First-principles data

Formula & Symmetry & System & Functional & Remark & Result \\
\hline
reaction Ru(dmbd)(CO)3* + O* → Ru(dmbd)(CO)2* + CO2* on Ru(0001) & - & dmbd: 2,3-dimethylbutadiene & rev-vdW-DF2 & this method puts whole depositions too far uphill; a ligand is bound by another atom than usual & ΔE of reaction with adsorbates at infinite separation 0.96 eV \\
ZnGaInO$_4$ & P2/m, #10 & H in an interstitial position next to F in an interstitial position ($\mathrm{H_{i}}$–$\mathrm{F_{i}}$), Ga and Zn ordered in rows, charge +1, spin 1/2, about C1 symmetry, nucleus: Ga with 5 O at 1.88 to 2.07 Å, 1.91 Å from the atom with the most spin & DD-PBE0 on HSE06 geometries & a lower, rearranged state exists & nuclear quadrupole coupling constant (NQCC) of gallium-69 13.3 MHz; net unpaired spin inside the atomic Voronoi polyhedron -0.012 electrons \\
free-standing (011) slab of polar orthorhombic (Pca21) HfO$_2$ with 8 cation layers & - & polar c direction, ε$_∥$ = -1.5% (biaxial), each 36 Å² cell carrying 1 extra OH⁻ on its positive surface and 1 extra H⁺ on its negative surface & one-shot HSE06 on r2SCAN+rVV10 orbitals and geometries & not checked against measurements; rough, as the bare film leaves this phase & E$_{ads}$ per charge pair put on the faces of the bare film by taking up H$_2$O (negative if favourable) -0.757 eV \\
Cu$_2$O(100) with 5.6 bridging OH/nm² (model of native copper oxide) & - & tricarbonyl(trimethylenemethane)ruthenium adsorbed on a full inhibitor layer of 3-hexyne (bound by hexyne + H* → C6H11*; 2.8 per nm²), less one molecule per cell,, A = 1.43 nm², P = 10 Pa & transition-state theory on optB88-vdW//r2SCAN+rVV10 & not checked against measurements; with estimated vibrations & common logarithm of the fraction of sites occupied by the intact molecule at equilibrium at 250 °C, disregarding reactions -4.7 \\
wz-GaN with a cation-site B concentration of 4.17% & - & (0001) layer biaxially strained by -1%, one Ga$_{46}$B$_2$N$_{48}$ quasirandom cell, no configurational averaging & r2SCAN+rVV10 & - & effective coordination number (ECN) of Ga 4.0; mean Ga bond length 1.931 Å; effective coordination number (ECN) of B 4.0; mean B bond length 1.647 Å; effective coordination number (ECN) of N 3.8; mean N bond length 1.906 Å \\
CoH(PF$_3$)* fragmentation step giving CoH* + PF$_3$* on a CoSi(100) slab with an Co/Si mixed termination & - & - & rev-vdW-DF2 & this method missed its lab check; no saddle, as the path falls straight to the products; the top lies below the separated reactants or products & E$_a$ along the proposed path (from the adsorbed reactant) 0.03 eV \\
amorphous In-Ga-Zn oxide (In:Ga:Zn = 3:1:1) & - & O atom (bonded to 3 In; 2.88 Å from the defect) at interstitial H (charge +1; as a hydroxyl; nearest metals Zn at 2.4 Å, In at 2.6 Å, Ga at 2.7 Å, In at 3.1 Å and In at 3.1 Å) & HSE06 on r2SCAN geometries & such values missed their lab check; a learned potential made the glass & ¹⁷O quadrupolar coupling constant C_Q 5.12 MHz \\
one Mo interstitial in porous carbon-doped oxide (SiCOH) with a methyl-to-Si ratio of 2/3 & - & E$_F$ at midgap & DD-PBE0 on r2SCAN geometries & not checked against measurements; the glass is a bond-switching model; a higher charge may be more stable & lowest-energy charge state 1 e \\
(0001)-oriented GaN with OH (θ = 0.75) and H$_2$O (θ = 0.25) on separate top Ga atoms, after Br-for-OH substitution at an areal density of 2.9 × 10¹⁴ cm⁻² & - & reaction OH(surface) + 1/2 Br2(g) → Br(surface) + 1/2 O2(g) + 1/2 H2(g), lateral cell area of 1.05 nm² & rev-vdW-DF2//r2SCAN+rVV10 & not checked against measurements; a rebuilt layer, which a real surface needn't reach; the polar slab has an unscreened field; the starting surface has a lower form & avg. reaction energy, zero to current coverage 1.39 eV \\
formation of MoO(NH$_2$NH)(OH)F$_2$ from MoO$_2$F$_2$ and N$_2$H$_4$ via gas-phase addition & - & - & transition-state theory with Eckart tunneling on CCSD(T)//ωB97X-D3(BJ) & not checked against measurements; may be far slower at low pressure; its basis overbinds saddles with such heavy atoms, so the barrier is probably too low & base-10 logarithm of the limiting high-pressure rate constant k$_∞$ in cm³ molecule⁻¹ s⁻¹ at 100 °C -22.8; base-10 logarithm of the limiting high-pressure rate constant k$_∞$ in cm³ molecule⁻¹ s⁻¹ at 200 °C -21.3; base-10 logarithm of the limiting high-pressure rate constant k$_∞$ in cm³ molecule⁻¹ s⁻¹ at 300 °C -20.2; base-10 logarithm of the limiting high-pressure rate constant k$_∞$ in cm³ molecule⁻¹ s⁻¹ at 400 °C -19.3 \\
polar orthorhombic (Pca21) Hf$_{0.5}$Zr$_{0.5}$O$_2$ with Gd on 12.5% of the cation sites and Ta on 12.5% of the cation sites & - & σ = 0, Hf$_{12}$Zr$_{12}$Gd$_4$Ta$_4$O$_{64}$ SQS (one configuration), homogeneous P reversal through Pbcm, O anions traversing the metal planes & LDA & not checked against measurements & ferroelectric switching barrier 128.5 meV per formula unit; end-point energy difference of the switching path (final minus initial) at fixed dopant arrangement 0.3 meV per formula unit; P$_{sp}$ (half the switching charge along c) 66.5 μC/cm2 \\
wurtzite Al0.75Sc0.25N with Zn on 4.17% of the cation sites and Hf on 4.17% of the cation sites & - & stress-free, one quasi-random Al32Sc12Hf2Zn2N48 cell & r2SCAN & the same calculation in r2SCAN+rVV10 missed its lab check & square of the thickness-mode electromechanical coupling factor k$_t$ 16.1 % \\